Simulation summary

* rhombohedral antimony [R-3m], ε_biax = -0.5% in the (0001) plane: r2SCAN+D4 computed band-gap energy 0.0 eV; vs expt.: unstrained Sb (amorphous): band gap = 0.1 eV
* AuAgO [F-43m]: AM05 computed band-gap energy 0.0 eV
* CuLi2F3 [Immm], under 4.5 GPa pressure: DFT (PBEsol) computed band-gap energy 0.3 eV
* La2PbSnO6 [P4/mmm]: TPSS computed band-gap energy 0.0 eV